Germanium interstitial migration in 3C-silicon carbide (F-43m) (path: the lowest for long-range travel, charge 0) was studied in r2SCAN (remark: a rival form or path lies close; not checked against measurements), where its lowest principal value of the migration dipole tensor, P_saddle − ⟨P_ground⟩ with the ground state averaged over its orientations (positive when it dilates the lattice) equals -21.4 eV, its ΔP2 (ΔP1 ≤ ΔP2 ≤ ΔP3), principal values of the saddle-point elastic dipole minus the orientation-averaged ground-state dipole, positive = expansive equals -9.8 eV and its ΔP_max, largest principal elastic dipole of the transition state after subtracting the orientation-averaged ground-state dipole (positive for dilatation of the crystal) equals 10.6 eV.

Phosphorus interstitial migration in gallium arsenide (path: the lowest for long-range travel, charge -1) was studied in PBEsol (remark: the same calculation in r2SCAN missed its lab check), where its lowest principal value of the migration dipole tensor, P_saddle − ⟨P_ground⟩ with the ground state averaged over its orientations (positive when it dilates the lattice) equals -4.7 eV, its ΔP2 (ΔP1 ≤ ΔP2 ≤ ΔP3), principal values of the saddle-point elastic dipole minus the orientation-averaged ground-state dipole, positive = expansive equals 3.8 eV and its ΔP_max, largest principal elastic dipole of the transition state after subtracting the orientation-averaged ground-state dipole (positive for dilatation of the crystal) equals 5.1 eV.

Indium interstitial migration in rutile tin dioxide (path: the lowest for long-range travel along one line, charge +3) was studied in r2SCAN (remark: a rival form or path lies close; not checked against measurements), where its lowest principal value of the migration dipole tensor, P_saddle − ⟨P_ground⟩ with the ground state averaged over its orientations (positive when it dilates the lattice) equals -0.9 eV, its ΔP2 (ΔP1 ≤ ΔP2 ≤ ΔP3), principal values of the saddle-point elastic dipole minus the orientation-averaged ground-state dipole, positive = expansive equals 0.6 eV and its ΔP_max, largest principal elastic dipole of the transition state after subtracting the orientation-averaged ground-state dipole (positive for dilatation of the crystal) equals 0.6 eV.

Fluorine interstitial migration in hafnium oxide (Pca2_1) (path: the lowest for long-range travel along one line, charge -1) was studied in HSE06 (remark: not checked against measurements), where its lowest principal value of the migration dipole tensor, P_saddle − ⟨P_ground⟩ with the ground state averaged over its orientations (positive when it dilates the lattice) equals -9.0 eV, its ΔP2 (ΔP1 ≤ ΔP2 ≤ ΔP3), principal values of the saddle-point elastic dipole minus the orientation-averaged ground-state dipole, positive = expansive equals -1.1 eV and its ΔP_max, largest principal elastic dipole of the transition state after subtracting the orientation-averaged ground-state dipole (positive for dilatation of the crystal) equals 10.9 eV.

Within r2SCAN, diffusion of silicon-site gallium via silicon vacancies in silicon (path: the lowest for long-range travel, charge -1) (remark: this method missed its lab check) is found to have a lowest principal value of the migration dipole tensor, P_saddle − ⟨P_ground⟩ with the ground state averaged over its orientations (positive when it dilates the lattice) of -20.1 eV, a ΔP2 (ΔP1 ≤ ΔP2 ≤ ΔP3), principal values of the saddle-point elastic dipole minus the orientation-averaged ground-state dipole, positive = expansive of -3.7 eV and a ΔP_max, largest principal elastic dipole of the transition state after subtracting the orientation-averaged ground-state dipole (positive for dilatation of the crystal) of -1.8 eV.

Zirconium interstitial migration in carbon (Fd-3m) (path: the lowest for long-range travel, charge 0) was studied in r2SCAN (remark: depends on the cell's size; this method missed its lab check), where its lowest principal value of the migration dipole tensor, P_saddle − ⟨P_ground⟩ with the ground state averaged over its orientations (positive when it dilates the lattice) equals -30.9 eV, its ΔP2 (ΔP1 ≤ ΔP2 ≤ ΔP3), principal values of the saddle-point elastic dipole minus the orientation-averaged ground-state dipole, positive = expansive equals -25.8 eV and its ΔP_max, largest principal elastic dipole of the transition state after subtracting the orientation-averaged ground-state dipole (positive for dilatation of the crystal) equals 49.2 eV.

Diffusion of oxygen-site sulfur via oxygen vacancies in bixbyite indium oxide (path: the lowest for long-range travel, charge +2) was studied in PBEsol (remark: a rival form or path lies close; not checked against measurements), where its lowest principal value of the migration dipole tensor, P_saddle − ⟨P_ground⟩ with the ground state averaged over its orientations (positive when it dilates the lattice) equals 2.6 eV, its ΔP2 (ΔP1 ≤ ΔP2 ≤ ΔP3), principal values of the saddle-point elastic dipole minus the orientation-averaged ground-state dipole, positive = expansive equals 6.8 eV and its ΔP_max, largest principal elastic dipole of the transition state after subtracting the orientation-averaged ground-state dipole (positive for dilatation of the crystal) equals 15.4 eV.

Within r2SCAN, O migration by the interstitial mechanism in β-Si3N4 (P63/m) (path: the lowest for long-range travel along one line, charge 0) (remark: not checked against measurements) is found to have a lowest principal value of the migration dipole tensor, P_saddle − ⟨P_ground⟩ with the ground state averaged over its orientations (positive when it dilates the lattice) of -3.6 eV, a ΔP2 (ΔP1 ≤ ΔP2 ≤ ΔP3), principal values of the saddle-point elastic dipole minus the orientation-averaged ground-state dipole, positive = expansive of 4.5 eV and a ΔP_max, largest principal elastic dipole of the transition state after subtracting the orientation-averaged ground-state dipole (positive for dilatation of the crystal) of 8.7 eV.

Within PBEsol, hydrogen interstitial migration in corundum (alumina) (path: the lowest for long-range travel, charge +1) (remark: not checked against measurements) is found to have a lowest principal value of the migration dipole tensor, P_saddle − ⟨P_ground⟩ with the ground state averaged over its orientations (positive when it dilates the lattice) of -3.9 eV, a ΔP2 (ΔP1 ≤ ΔP2 ≤ ΔP3), principal values of the saddle-point elastic dipole minus the orientation-averaged ground-state dipole, positive = expansive of -1.3 eV and a ΔP_max, largest principal elastic dipole of the transition state after subtracting the orientation-averaged ground-state dipole (positive for dilatation of the crystal) of 7.4 eV.

Within r2SCAN, diffusion of titanium-site rhenium via titanium vacancies in hexagonal close-packed titanium (path: the lowest for long-range travel within one plane) (remark: a rival form or path lies close; the same calculation in PBEsol missed its lab check) is found to have a lowest principal value of the migration dipole tensor, P_saddle − ⟨P_ground⟩ with the ground state averaged over its orientations (positive when it dilates the lattice) of -4.8 eV, a ΔP2 (ΔP1 ≤ ΔP2 ≤ ΔP3), principal values of the saddle-point elastic dipole minus the orientation-averaged ground-state dipole, positive = expansive of -0.8 eV and a ΔP_max, largest principal elastic dipole of the transition state after subtracting the orientation-averaged ground-state dipole (positive for dilatation of the crystal) of 3.8 eV.

Ruthenium interstitial migration in baddeleyite (zirconia) (path: the lowest for long-range travel within one plane, charge +1) was studied in HSE06 (remark: a rival form or path lies close; the supercell may bias an open shell's anisotropy; not checked against measurements), where its lowest principal value of the migration dipole tensor, P_saddle − ⟨P_ground⟩ with the ground state averaged over its orientations (positive when it dilates the lattice) equals -3.2 eV, its ΔP2 (ΔP1 ≤ ΔP2 ≤ ΔP3), principal values of the saddle-point elastic dipole minus the orientation-averaged ground-state dipole, positive = expansive equals 7.5 eV and its ΔP_max, largest principal elastic dipole of the transition state after subtracting the orientation-averaged ground-state dipole (positive for dilatation of the crystal) equals 14.1 eV.

Gallium interstitial migration in zircon-type hafnium silicate (path: the lowest for long-range travel along one line, charge +3) was studied in r2SCAN (remark: not checked against measurements), where its lowest principal value of the migration dipole tensor, P_saddle − ⟨P_ground⟩ with the ground state averaged over its orientations (positive when it dilates the lattice) equals 0.1 eV, its ΔP2 (ΔP1 ≤ ΔP2 ≤ ΔP3), principal values of the saddle-point elastic dipole minus the orientation-averaged ground-state dipole, positive = expansive equals 2.9 eV and its ΔP_max, largest principal elastic dipole of the transition state after subtracting the orientation-averaged ground-state dipole (positive for dilatation of the crystal) equals 3.3 eV.

Al migration by the vacancy mechanism in C54 TiSi2 (Fddd) (path: the lowest for long-range travel within one plane, on Ti's site, paired with a vacancy of Ti) was studied in r2SCAN (remark: a rival form or path lies close; not checked against measurements), where its lowest principal value of the migration dipole tensor, P_saddle − ⟨P_ground⟩ with the ground state averaged over its orientations (positive when it dilates the lattice) equals -1.5 eV, its ΔP2 (ΔP1 ≤ ΔP2 ≤ ΔP3), principal values of the saddle-point elastic dipole minus the orientation-averaged ground-state dipole, positive = expansive equals 12.1 eV and its ΔP_max, largest principal elastic dipole of the transition state after subtracting the orientation-averaged ground-state dipole (positive for dilatation of the crystal) equals 15.4 eV.

Li migration by the interstitial mechanism in zinc-blende InP (F-43m) (path: the lowest for long-range travel, charge +1) was studied in HSE06 (remark: the same calculation in r2SCAN missed its lab check), where its lowest principal value of the migration dipole tensor, P_saddle − ⟨P_ground⟩ with the ground state averaged over its orientations (positive when it dilates the lattice) equals -0.7 eV, its ΔP2 (ΔP1 ≤ ΔP2 ≤ ΔP3), principal values of the saddle-point elastic dipole minus the orientation-averaged ground-state dipole, positive = expansive equals 1.1 eV and its ΔP_max, largest principal elastic dipole of the transition state after subtracting the orientation-averaged ground-state dipole (positive for dilatation of the crystal) equals 1.1 eV.

Within PBEsol, boron interstitial migration in gallium nitride (path: the lowest for long-range travel within one plane, charge +3) (remark: a rival form or path lies close; not checked against measurements) is found to have a lowest principal value of the migration dipole tensor, P_saddle − ⟨P_ground⟩ with the ground state averaged over its orientations (positive when it dilates the lattice) of -2.3 eV, a ΔP2 (ΔP1 ≤ ΔP2 ≤ ΔP3), principal values of the saddle-point elastic dipole minus the orientation-averaged ground-state dipole, positive = expansive of -0.3 eV and a ΔP_max, largest principal elastic dipole of the transition state after subtracting the orientation-averaged ground-state dipole (positive for dilatation of the crystal) of 7.5 eV.

Within PBEsol, As migration by the interstitial mechanism in wurtzite AlN (P63mc) (path: the lowest for long-range travel, charge -1) (remark: a rival form or path lies close; not checked against measurements) is found to have a lowest principal value of the migration dipole tensor, P_saddle − ⟨P_ground⟩ with the ground state averaged over its orientations (positive when it dilates the lattice) of -4.3 eV, a ΔP2 (ΔP1 ≤ ΔP2 ≤ ΔP3), principal values of the saddle-point elastic dipole minus the orientation-averaged ground-state dipole, positive = expansive of -3.5 eV and a ΔP_max, largest principal elastic dipole of the transition state after subtracting the orientation-averaged ground-state dipole (positive for dilatation of the crystal) of 11.8 eV.

Within RPBE, diffusion of molybdenum-site silver via molybdenum vacancies in molybdenum (path: the lowest for long-range travel) (remark: the same calculation in PBEsol missed its lab check) is found to have a lowest principal value of the migration dipole tensor, P_saddle − ⟨P_ground⟩ with the ground state averaged over its orientations (positive when it dilates the lattice) of -2.8 eV, a ΔP2 (ΔP1 ≤ ΔP2 ≤ ΔP3), principal values of the saddle-point elastic dipole minus the orientation-averaged ground-state dipole, positive = expansive of 0.9 eV and a ΔP_max, largest principal elastic dipole of the transition state after subtracting the orientation-averaged ground-state dipole (positive for dilatation of the crystal) of 3.9 eV.

Diffusion of lanthanum-site tin via lanthanum vacancies in A-type lanthanum oxide (path: the lowest for long-range travel within one plane, charge -2) was studied in r2SCAN (remark: a rival form or path lies close; depends on the cell's size; not checked against measurements), where its lowest principal value of the migration dipole tensor, P_saddle − ⟨P_ground⟩ with the ground state averaged over its orientations (positive when it dilates the lattice) equals 1.8 eV, its ΔP2 (ΔP1 ≤ ΔP2 ≤ ΔP3), principal values of the saddle-point elastic dipole minus the orientation-averaged ground-state dipole, positive = expansive equals 11.3 eV and its ΔP_max, largest principal elastic dipole of the transition state after subtracting the orientation-averaged ground-state dipole (positive for dilatation of the crystal) equals 18.6 eV.